Simulation summary

At the HSE06 level, a Sr–F defect pair (Sr_Hf–F_O) in monoclinic hafnium dioxide (charge 0, spin 1/2, on the O site with 3 Hf at a mean 2.08 Å, about C1 symmetry, nucleus: F with 2 Hf at 2.07 to 2.20 Å and 1 Sr at 2.30 Å, part of the defect, 3.09 Å from the atom with the most spin) (remark: this charge is never the stable one; in a test radical the isotropic part was over 25% off the all-electron value) shows an isotropic ¹⁹F hyperfine coupling a of -0.69 MHz and an axial ¹⁹F hyperfine coupling b (A∥ = a + 2b) of 1.79 MHz.

At the r2SCAN on HSE06 geometries level, a La–F defect pair (La_Hf–F_O) in ordered Hf0.5Zr0.5O2 [Pc, no. 7] (polar orthorhombic phase, Hf and Zr in alternate (001) planes, charge +1, spin 1/2, on the O site with 1 Hf and 2 Zr at a mean 2.11 Å, about C1 symmetry, nucleus: F with 2 Zr at 2.12 to 2.21 Å and 1 La at 2.45 Å, part of the defect, 3.41 Å from the atom with the most spin) (remark: a lower, rearranged state exists; in a test radical the isotropic part was over 25% off the all-electron value) shows an isotropic ¹⁹F hyperfine coupling a of 0.29 MHz and an axial ¹⁹F hyperfine coupling b (A∥ = a + 2b) of 1.27 MHz.